GGA-PBEsol run on Gd1 K1 S2 (R-3m, #166) finished: maximum spin magnetic moment on a single atom = 6.776 μB
r²SCAN+D4 run on C2H12N12O4 (C2/c, #15), P = 3 GPa finished: computed bandgap = 2.20 eV
r²SCAN+D3(BJ)+SOC run on Au4 Bi4 Cu1 (I-42m, #121) finished: electronic DOS in a window of about ±0.2 eV centered on the Fermi energy = 0.441 states/eV per atom
GGA-PBEsol run on Co4 Hf1 In4 Pt4 Zr3 (P-43m, #215), up-up-down-down antiferromagnetic order finished: electronic DOS in a window of about ±0.4 eV centered on the Fermi energy = 0.691 states/eV per atom, maximum spin magnetic moment on a single atom = 1.298 μB
AM05 run on Al5 Rh2 Ti1 (Cm, #8) finished: electronic DOS in a window of about ±0.2 eV centered on the Fermi energy = 0.529 states/eV per atom
TM run on Ga1 Mn2 Ru1 (P4/mmm, #123), P = 8 GPa finished: net magnetic moment μ = 0.00 μB/atom [measured: Ga1 Mn2 Ru1 (C1b, F-43m): saturation moment per atom 0.1 μB (cubic film)]
rev-vdW-DF2 run on montroydite (HgO) (Pnma, #62) finished: m_h* (harmonic average over directions) = 1.276 mₑ
PET-MAD-S 1.6 (machine-learned potential) run on Au1 F1 Se1 Sr1 (P4/nmm, #129) finished: lowest Γ-point phonon frequency excluding acoustic modes (imaginary reported as negative) = -69.03 cm⁻¹